First-principles data

compound, symmetry, case, theory, site-averaged Pt 4f7/2 BE (initial-state approximation) [eV], span of 4f7/2 core-level energies over all platinum sites without final-state effects [eV]
Ba2Pt, "R-3m, No. 166", element: Pt, "r2SCAN, initial state alone", 70.50, 0.00